Computed values

Hg2Mo2O7 [P2/c], W substituting for Mo, 1 in 8 / GGA-PBEsol (remark: doubtful: the cell isn't fully relaxed) / energy of substitution: -0.78 eV
SnGe2Si5 [Amm2], C substituting for Sn, 1 in 4 / PET-MAD-S 1.6 (machine-learned potential) / energy of substitution: 1.08 eV
YSeF [P21/m], I substituting for Se (site 4 of 4), 1 in 16 / HSE (remark: doubtful: it includes the strain energy of another functional's geometry) / energy of substitution: 2.25 eV
AgPtF4 [No. 69], cobalt-for-platinum substitution, 1 in 4 / GGA-PBEsol / energy of substitution: -2.04 eV